First-principles data

Sc2AgGa3 [P3m1] by GGA-PBEsol → resistivity at 300 K 25.8 μΩ cm
TiVWSi6 [No. 42] by GGA-PBEsol → resistivity at 300 K 21.5 μΩ cm